Formula	Symmetry	System	Theory	Surface energy [J/m2]
orthorhombic Sn5Ba3 (110)	Cmcm	outermost layer Sn, subsurface Sn and 2 Ba	r²SCAN	0.5